Calculated properties

With r2SCAN, we obtain for the (01-11) surface of Nd2O2S [P-3m1] (remark: 4f levels left out) an ionization energy of 5.22 eV.

With r2SCAN, we obtain for BiFeO3 [Pcca] a computed minimum direct band gap of 2.32 eV.